Calculated properties

Compound & Space group & Theory & Largest lasting magnetic moment of any d shell in the paramagnetic regime [μB] & Highest instantaneous on-site magnetic moment of the d electrons [μB] & Mass enhancement m*/m \\
\hline
RuAl & P4/mmm, tetragonal & PBEsol+DMFT & 0.135 & 1.411 & 1.208 \\
Ti2CAs & R-3m & PBEsol+DMFT & 0.114 & 1.550 & 1.112 \\